Calculated properties

Fe (elemental iron) (space group #229), $\mathrm{C_{i}}$, FM, p_CH$_4$ = p_H$_2$ = 1 bar, compound phases excluded by r²SCAN on rescaled RPBE geometries (remark: the same calculation in RPBE missed its lab check on heats of solution; this functional tends to overestimate metals' moments) → base-10 logarithm of the solid solubility of carbon at 100 °C in atoms per matrix atom -13.8, base-10 logarithm of the solid solubility of carbon at 400 °C in atoms per matrix atom -5.1
V (vanadium metal) (space group #229), $\mathrm{C_{i}}$, in 1 bar CH$_4$ + 1 bar H$_2$, provided no compound precipitates by r²SCAN+rVV10 on rescaled r²SCAN geometries (remark: the same calculation in r2SCAN missed its lab check on heats of solution; run without spin, though r2SCAN would give the crystal moments; beyond the dilute limit, so only a formal value) → base-10 logarithm of the solid solubility of carbon at 100 °C in atoms per matrix atom 11.1, base-10 logarithm of the solid solubility of carbon at 400 °C in atoms per matrix atom 8.7, base-10 logarithm of the solid solubility of carbon at 800 °C in atoms per matrix atom 7.8
RuSi (ruthenium monosilicide) (space group #221), $\mathrm{C_{i}}$, in 1 bar CH$_4$ + 1 bar H$_2$, provided no compound precipitates by r²SCAN+rVV10 on rescaled r²SCAN geometries (remark: not checked against measurements) → base-10 logarithm of the solid solubility of carbon at 100 °C in atoms per matrix atom -54.3, base-10 logarithm of the solid solubility of carbon at 400 °C in atoms per matrix atom -27.8, base-10 logarithm of the solid solubility of carbon at 800 °C in atoms per matrix atom -15.2
Ni (space group Fm-3m), C trapped at a vacancy, ferromagnetic, vacancies in equilibrium, under 1 bar each of CH4 and H2, if no compound forms by RPBE (remark: not checked against measurements) → base-10 logarithm of the solid solubility of carbon at 100 °C in atoms per matrix atom -33.5, base-10 logarithm of the solid solubility of carbon at 400 °C in atoms per matrix atom -15.9, base-10 logarithm of the solid solubility of carbon at 800 °C in atoms per matrix atom -7.5
Pd (space group Fm-3m), interstitial C, under 1 bar each of CH4 and H2, if no compound forms by PBEsol on rescaled r²SCAN geometries (remark: the same calculation in r2SCAN missed its lab check on heats of solution; run without spin, though r2SCAN would give the crystal moments; beyond the dilute limit, so only a formal value) → base-10 logarithm of the solid solubility of carbon at 800 °C in atoms per matrix atom -0.3
Ta (elemental tantalum) (space group #229), C–vacancy complex, exposed to CH$_4$ and H$_2$ at 1 bar each, equilibrium vacancy population, compound formation suppressed by PBEsol on rescaled r²SCAN geometries (remark: not checked against measurements) → base-10 logarithm of the solid solubility of carbon at 100 °C in atoms per matrix atom -30.4, base-10 logarithm of the solid solubility of carbon at 400 °C in atoms per matrix atom -13.9, base-10 logarithm of the solid solubility of carbon at 800 °C in atoms per matrix atom -6.1
TaN (tantalum(III) nitride) (space group #187), $\mathrm{C_{i}}$, C kicks out one N and occupies its site, CH$_4$ and H$_2$ partial pressures of 1 bar each, neglecting compound formation by PBEsol on rescaled r²SCAN geometries (remark: not checked against measurements) → base-10 logarithm of the solid solubility of carbon at 100 °C in atoms per matrix atom -84.3, base-10 logarithm of the solid solubility of carbon at 400 °C in atoms per matrix atom -44.2, base-10 logarithm of the solid solubility of carbon at 800 °C in atoms per matrix atom -25.4
Ni$_3$Si (trinickel silicide) (space group #221), $\mathrm{C_{i}}$, in 1 bar CH$_4$ + 1 bar H$_2$, provided no compound precipitates by RPBE on rescaled r²SCAN geometries (remark: not checked against measurements) → base-10 logarithm of the solid solubility of carbon at 100 °C in atoms per matrix atom -28.8, base-10 logarithm of the solid solubility of carbon at 400 °C in atoms per matrix atom -14.1, base-10 logarithm of the solid solubility of carbon at 800 °C in atoms per matrix atom -7.0